DFT results

compound  symmetry  case  functional  remark  result
C15 PrFe2  No. 227  -  DFT-r2SCAN  -  mean atomic volume 17.8 Å³ per atom
hexagonal lithium niobite (LiNbO2)  No. 194  -  r2SCAN with independent particles and HSE06's gap, at 589 nm  -  birefringence at 589 nm (if below the direct band gap) 1.356; n at 589 nm (for ħω < direct E_g) 3.13
orthorhombic Fe1 Ni2 O3  No. 71  -  DFT-r2SCAN  -  shear modulus of elasticity 77 GPa; elastic modulus 206 GPa
triclinic F2 O7 Te2 V2  No. 2  -  Boltzmann equation in r2SCAN+U+rVV10  -  wave-like tunneling fraction of the lattice thermal conductivity at 300 K from the Boltzmann transport equation with r2SCAN+U 16.79 %; mean phonon linewidth normalized by frequency (Γ/ω) at T = 300 K in r2SCAN+U with dispersion corrections 4.3 %
orthorhombic Al2 Cu2 Si1 Sr1  No. 65  -  phonons alone in r2SCAN, at 300 K  -  electronic mean free path ℓ at T = 300 K calculated with r²SCAN 11.7 nm
tetragonal Ge2 Mn1 O6  No. 136  -  r2SCAN+U  -  mean atomic volume 9.3 Å³ per atom
rhombohedral Ge1 In1 Se1  No. 166  -  HSE06+D3  -  net magnetization 0.00 μB/atom
tetragonal B6 Fe4 O13  No. 121  temperature: 300  Boltzmann equation in r2SCAN+U  -  mean phonon Γ/ω at 300 K (r2SCAN+U BTE) 2.01 %; wave-like tunneling fraction of the lattice thermal conductivity at 300 K from the Boltzmann transport equation with r2SCAN+U 14.35 %
orthorhombic C4 Mn1 Sc3  No. 71  -  DFT-r2SCAN  -  maximum local moment m_max 2.56 μ_B; net magnetization 0.00 T; magnitude of the spin polarization at the Fermi level 0.00 %; energy change from FM to the most stable non-FM ordering -43.1 meV per magnetic atom
monoclinic F4 In1 Tb1  No. 8  -  DFT-HSE06  4f levels left out  calculated VBM–CBM gap 2.93 eV
monoclinic Cu3 O8 Y3  No. 4  -  DFT-r2SCAN  -  mass density 5.20 g/cm^3; energy relative to competing phases 53 meV per atom; cohesive energy per atom 5.74 eV/atom
monoclinic Dy2 O6 W1(221) surface  No. 15  -  DFT-r2SCAN  -  surface energy σ 0.94 J/m^2
AlVO4  C2/m  -  r2SCAN+U  -  net magnetization 0.00 μB/atom
manganese titanate-II(11-26) surface  -  -  r2SCAN+U  -  surface energy σ 1.35 J/m^2
orthorhombic Cu1 P1 Se1  No. 62  -  DFT-r2SCAN  -  shear modulus of elasticity 28 GPa; elastic modulus 75 GPa
tetragonal As2 Co2 Rb1  No. 139  -  DFT-r2SCAN  -  ρ_el-ph (T = 300 K, lowest-resistivity direction) 16.48 μΩ·cm; ρ_max/ρ_min over crystal directions 8.04; electrical resistivity due to phonon scattering at 77 K, calculated with Ziman's formula and the r2SCAN functional 3.55 μΩ·cm; temperature coefficient of the phonon-limited resistivity at 300 K in r2SCAN 0.366 % per K; Drude relaxation time at 300 K (r2SCAN) 22.0 fs; unscreened plasma frequency ω_p from the r²SCAN functional 3.09 eV
orthorhombic Cu1 Hf1 S3 Tl1  No. 63  temperature: 900, bands: hse06, carriers: holes, doping: 19  AMSET without the carriers' screening of phonons (r2SCAN's bands fitted to HSE06's, with spin-orbit coupling)  -  AMSET-calculated hole mobility μ_h at 900 K 3 cm²/Vs; μ_h (AMSET, 900 K, second-best axis) 3 cm²/Vs; fraction of hole scattering due to polar phonons in the pure crystal at 900 K 98 %; 1/τ_POP (holes, pure crystal, 900 K) 577.8 per ps; μ_p from AMSET at 900 K and 10¹⁹ holes/cm³ 3 cm²/Vs; AMSET electrical conductivity at 900 K for a hole concentration of 10¹⁹ cm⁻³ 5 S/cm
Cs5NiO2(O2)2  P-1  -  r2SCAN+U  the magnetic order is undecided  maximum local moment m_max 0.80 μ_B; net magnetization 0.04 T; energy change from FM to the most stable non-FM ordering 0.0 meV per magnetic atom
rhombohedral C2 Nb1 Ta1  No. 166  -  DFT-r2SCAN  -  mass density 11.06 g/cm^3; energy relative to competing phases 18 meV per atom; cohesive energy per atom 8.07 eV/atom; density of states at the Fermi level 0.33 per eV per atom
rhombohedral Al1 Be16 Li3 Pd4  No. 160  -  DFT-r2SCAN  -  r2SCAN resistivity of a square wire of width 8 nm at 300 K, including any spin-orbit correction 52.3 μΩ·cm; Drude relaxation time at 300 K (r2SCAN, with any spin-orbit correction) 23.8 fs; electrical resistivity due to phonon scattering at 77 K in the Ziman approximation, using r2SCAN with any correction for spin-orbit interaction 1.70 μΩ·cm; plasma frequency (r2SCAN, with any SOC correction) 2.80 eV; temperature coefficient of the phonon-limited resistivity at 300 K 0.487 % per K; resistivity anisotropy ρ_max/ρ_min (r2SCAN, with any spin-orbit correction) 1.02
orthorhombic B6 Mg1 Sc2  No. 65  -  DFT-r2SCAN  -  mean atomic volume 9.9 Å³ per atom
tetragonal Al5 Si1 Sr1  No. 123  -  r2SCAN, for the best-conducting or the mean polarisation  -  energy of the lowest-lying plasmon mode for the most conducting or the mean polarization 13.27 eV
inverse spinel nickel cobaltite  No. 74  -  DFT-r2SCAN  -  mean atomic volume 9.4 Å³ per atom
cubic Ag1 Li1 Mg2  No. 225  -  DFT-r2SCAN  -  bulk modulus B 49 GPa
tetragonal Al2 O1 Y4  No. 139  -  phonons alone in r2SCAN, at 300 K  -  electron MFP at 300 K (r²SCAN, incl. SOC correction if any) 6.5 nm; resistivity due to phonon scattering at 300 K, calculated with the r2SCAN functional and any correction for spin-orbit interaction 112.04 μΩ·cm
monoclinic Ag2 O5 Si1 Zn2  No. 5  -  DFT-r2SCAN  -  mass density 6.04 g/cm^3; energy relative to competing phases 64 meV per atom; cohesive energy per atom 4.32 eV/atom
TaCrB2  Amm2  -  DFT-r2SCAN  -  mean atomic volume 9.8 Å³ per atom
TiWN3  Imm2  -  r2SCAN, from the Fermi surface  -  direction-averaged plasma frequency 3.88 eV
trigonal Ga5 K1 P6 Sn1  No. 156  -  DFT-HSE06  -  mean atomic volume 22.3 Å³ per atom
NaPd3Hg5  Aem2  -  DFT-r2SCAN  -  enthalpy of formation -0.23 eV/atom
cubic As1 Ba1 K1  No. 216  -  r2SCAN+rVV10  -  mass density 3.58 g/cm^3; energy relative to competing phases 44 meV per atom; cohesive energy per atom 3.04 eV/atom
hexagonal Nb5 P1 S4  No. 187  -  DFT-r2SCAN  -  mass density 6.59 g/cm^3; energy relative to competing phases 97 meV per atom; cohesive energy per atom 5.81 eV/atom; density of states at the Fermi level 0.56 per eV per atom